First-principles data

We ran DFT-r2SCAN on the (10-10) surface of MoNi₃ [P6₃/mmc] (8.7 Å thick layer) and found that its DOS within ~0.2 eV of E_F is 0.790 states/eV per atom.